First-principles data

ordered PtS0.8Se1.2 [P3m1], niobium substitutional on platinum (site 4 of 5), with 5% niobium by MVS -> calculated E_LUMO − E_HOMO 0.000 eV
As6 Ga5 In2 Sb1 [R3m], neutral gallium antisite on the arsenic site (site 4 of 6), 42-atom supercell by PBEsol0 (remark: doubtful: the moment doesn't fit the electron count, so bands are partly filled on this k-mesh) -> calculated E_LUMO − E_HOMO 0.000 eV, M_tot per cell 1 μ_B, maximum atom-resolved spin moment 0.117 μ_B
ordered In0.625Al0.375P0.125Sb0.875 [Pm] by vdW-DF2 -> calculated E_LUMO − E_HOMO 0.034 eV
BaNiO3 (barium nickel trioxide) [P6_3mc], tantalum substitutional on nickel, substitution level 1/6 by HSE06 -> calculated E_LUMO − E_HOMO 1.573 eV, M_tot per cell 1 μ_B, maximum atom-resolved spin moment 0.856 μ_B
Al1 B3 N4 [P-43m], neutral nitrogen self-interstitial, 32-atom supercell by MN15 -> calculated E_LUMO − E_HOMO 3.562 eV, M_tot per cell 1 μ_B, maximum atom-resolved spin moment 0.377 μ_B
ordered In0.5Ga0.5S [P6_3mc], neutral gallium-site vacancy, 32-atom supercell by LDA -> calculated E_LUMO − E_HOMO 0.000 eV
ordered Sc0.375Ga0.125Al0.5N [Cm], neutral nitrogen-site vacancy (site 2 of 8), 32-atom supercell by DD-r²SCANH -> calculated E_LUMO − E_HOMO 0.000 eV
2H-tungsten telluride, scandium substitutional on tungsten, substitution level 1/8 by LDA -> calculated E_LUMO − E_HOMO 0.000 eV
As1 Ga6 P2 Sb3 [P3m1], silicon substitutional on antimony (site 2 of 3), substitution level 1/9 by LDA -> calculated E_LUMO − E_HOMO 0.000 eV
ordered In0.5Ga0.5P0.25As0.75 [Pm], neutral indium-site vacancy (next to 3 As and 1 P), 32-atom supercell by PBEsol+D3(BJ) -> calculated E_LUMO − E_HOMO 0.000 eV
kesterite copper zinc tin selenide, platinum substitutional on tin, substitution level 1/5 by MS1 -> calculated E_LUMO − E_HOMO 0.000 eV
Se10 Sn2 Ti1 Zr2 [P3m1] by rVV10 -> calculated E_LUMO − E_HOMO 0.000 eV
Al1 In3 N1 P3 [R3m] by HSE06 -> calculated E_LUMO − E_HOMO 0.000 eV
ordered AgAlS0.5Se1.5 [C2], phosphorus substitutional on sulfur, substitution level 1/4 by SCAN0 -> calculated E_LUMO − E_HOMO 2.027 eV, M_tot per cell 1 μ_B, maximum atom-resolved spin moment 0.286 μ_B
InGa3As2Sb2 [Cm], Sn substituting for As (next to 3 Ga and 1 In), 12.5% Sn by SCAN -> calculated E_LUMO − E_HOMO 0.000 eV
As3 Ga6 P2 Sb1 [Pmm2], cadmium substitutional on gallium (site 1 of 4), substitution level 1/12 by WC -> calculated E_LUMO − E_HOMO 0.000 eV
Cd3 Hg3 S2 Te4 [Pm] by r²SCAN+rVV10 -> calculated E_LUMO − E_HOMO 0.000 eV
AgCu2PS4 [Pmn21], C substituting for S (site 1 of 3), 1 in 16 by r²SCAN0 -> calculated E_LUMO − E_HOMO 1.812 eV, M_tot per cell 2 μ_B, maximum atom-resolved spin moment 0.609 μ_B
Ga5 Nb1 Se9 [P1], far configuration by WC -> calculated E_LUMO − E_HOMO 0.152 eV
ordered Hf0.75Zr0.25O2 [Pm], nitrogen substitutional on oxygen (site 2 of 8), substitution level 1/16 by GW (G0W0 from r²SCAN) -> calculated E_LUMO − E_HOMO 2.118 eV
Ge2Si [P-3m1], neutral Ge vacancy (next to 3 Ge and 1 Si), 24-atom cell by PBEsol (remark: doubtful: the moment doesn't fit the electron count, so bands are partly filled on this k-mesh) -> calculated E_LUMO − E_HOMO 0.000 eV
K2CaMgAs2 [P-4m2], Sn substituting for As, 1 in 8 by HSE06 -> calculated E_LUMO − E_HOMO 0.733 eV, M_tot per cell 1 μ_B, maximum atom-resolved spin moment 0.313 μ_B
perovskite YTiO3 [Pnma], molybdenum substitutional on titanium, substitution level 1/8 by WC (remark: doubtful: the moment doesn't fit the electron count, so bands are partly filled on this k-mesh) -> calculated E_LUMO − E_HOMO 0.000 eV
Sb6 Se1 Te8 [P3m1] by LDA -> calculated E_LUMO − E_HOMO 0.143 eV